r²SCAN+rVV10 run on BaCuGe (space group No. 194) finished: average volume per atom = 25.6 Å3/atom
BEEF-vdW run on Ca3InSb3 (space group Cm) finished: average volume per atom = 32.4 Å3/atom
optB86b-vdW run on Rb4Br (space group No. 164) finished: average volume per atom = 67.3 Å3/atom
r²SCAN+rVV10 run on NaPaKr2Cl6 (space group P-3m1) finished: average volume per atom = 33.0 Å3/atom
r²SCAN+rVV10 run on Ca3CuZr2N4 (space group No. 160) finished: average volume per atom = 14.9 Å3/atom
hybrid DFT (HSE06) run on Sr2AuSb (space group No. 225) finished: average volume per atom = 30.9 Å3/atom
DFT (r2SCAN) run on MgTiO(PO4)F (space group P212121) finished: average volume per atom = 10.7 Å3/atom
DFT (r2SCAN) run on Sr2IrH4 (space group No. 139) finished: average volume per atom = 15.4 Å3/atom